DFT results

With r²SCAN+rVV10, we obtain for triclinic C18H14AuCl2PS (P-1) an electron effective mass of 16.00 electron masses.
With r²SCAN, we obtain for Li3GaN2 (Ia-3) an electron effective mass of 0.36 electron masses.
With r²SCAN+U, we obtain for monoclinic Ti4O3F9 (C2) an electron effective mass of 2.40 electron masses.
Calculations on KY2CuS4 (Cmcm) with r²SCAN yield an electron effective mass of 0.68 electron masses.
Calculations on monoclinic CH6N2OS (P2_1/c) with r²SCAN+rVV10 yield an electron effective mass of 2.40 electron masses.
With r²SCAN+rVV10, we obtain for trigonal RbSrInCl6 (P-31c) an electron effective mass of 1.00 electron masses.
With r²SCAN+rVV10, we obtain for orthorhombic CaLaAuSe3 (Cmcm) an electron effective mass of 0.33 electron masses.
With r²SCAN, we obtain for tetragonal Fr4TcO5 (I4) an electron effective mass of 3.50 electron masses.
Calculations on RbLiSm2S4 (Cmcm) with r²SCAN+rVV10 yield an electron effective mass of 0.57 electron masses.
Calculations on Rb2Tb2ZrS6 (C2/m) with r²SCAN+rVV10 yield an electron effective mass of 0.76 electron masses.
Calculations on monoclinic CsAgPSe3 (P2_1/c) with r²SCAN+rVV10 yield an electron effective mass of 0.55 electron masses.
With r²SCAN, we obtain for monoclinic K2Ti4O9 (C2/m) an electron effective mass of 2.80 electron masses.
With r²SCAN, we obtain for tetragonal Sr11Ge4N6 (P4/nbm) an electron effective mass of 2.40 electron masses.
With r²SCAN+rVV10, we obtain for monoclinic C2H6O6Zn (P2_1/c) an electron effective mass of 4.30 electron masses.
Calculations on tetragonal Ba3HfNb4O15 (P4bm) with r²SCAN yield an electron effective mass of 1.30 electron masses.
With r²SCAN+rVV10, we obtain for PbCl2-type SnCl2 an electron effective mass of 0.86 electron masses.
Calculations on orthorhombic Pm(SeO3)Cl (Pnma) with r²SCAN yield an electron effective mass of 3.40 electron masses.
With r²SCAN+rVV10, we obtain for triclinic PuHCl4 (P-1) an electron effective mass of 33.00 electron masses.
Calculations on triclinic La4Ti5Te3O24 (P1) with r²SCAN yield an electron effective mass of 5.90 electron masses.
With r²SCAN, we obtain for CuSc5S8 (F-43m) an electron effective mass of 0.73 electron masses.
Calculations on Bi7ScTi6O24 (P1) with r²SCAN yield an electron effective mass of 1.30 electron masses.
Calculations on monoclinic Tl2Fe(CO3)2 (C2/m) with r²SCAN+U+rVV10 yield an electron effective mass of 0.84 electron masses.
With r²SCAN, we obtain for monoclinic K3Y2AcO6 (C2/m) an electron effective mass of 0.66 electron masses.
With r²SCAN+rVV10, we obtain for HfTiS4 (C2/m) an electron effective mass of 0.74 electron masses.